crystal; case; method; remark; E_vac − E_CBM [eV]
lead(II) oxide; free-standing 2D crystal; PBEsol; -; 2.05
molybdenum diselenide; free-standing 2D crystal, +0.5% biaxial strain in its plane; revPBE; -; 4.06
SnSSe; free-standing 2D crystal; MS2; doubtful; 5.23
TlBr; sheet, +3.2% biaxial strain in its plane; r²SCAN; -; 2.43
ordered PbS0.5Se0.5; free-standing 2D crystal, +1% uniaxial strain in its plane, at right angles to a shortest lattice vector; LDA; doubtful; 3.37
Mg2Cd2I5Cl3; sheet, +4% biaxial strain in its plane; PBE; -; 3.97
ordered Hf0.6Zr0.4S2; free-standing 2D crystal; PBE; -; 5.20
indium monoselenide; free-standing 2D crystal, +4.8% biaxial strain in its plane; HSE06; -; 4.86
Mg2H2O3; free-standing 2D crystal; PBE; -; 1.11
SnPbSeTe; free-standing 2D crystal; PBE; doubtful; 3.59
In6Se5S; sheet; PBEsol; -; 4.40
hafnium disulfide; free-standing 2D crystal; HSE06@PBE; -; 4.72
aluminum chloride; free-standing 2D crystal; PBE0@PBE; -; 1.41
CaCdCl4; free-standing 2D crystal, +3% uniaxial strain in its plane, at right angles to a shortest lattice vector; PBE; -; 4.03
ordered CdSe0.5Te0.5; free-standing 2D crystal; RPBE; -; 4.66
indium(I) iodide; free-standing 2D crystal; PBE; -; 2.73
tungsten disulfide; free-standing 2D crystal, +0.8% biaxial strain in its plane; HSE06@PBE; -; 3.75
PdPtSe2S2; free-standing 2D crystal; optB88-vdW; -; 4.26
CoCl2; sheet; PBE; -; 5.89
RuNiCl6; free-standing 2D crystal, +0.5% biaxial strain in its plane; LDA; -; 5.85
ordered W0.5Mo0.5Se2; free-standing 2D crystal; MS2; -; 3.95
InSbSeTe2; sheet; HSE06@PBE; doubtful; 4.80
molybdenum ditelluride; free-standing 2D crystal; PBEsol; -; 3.74
zirconium molybdate; free-standing 2D crystal; HSE06@PBE; -; 4.89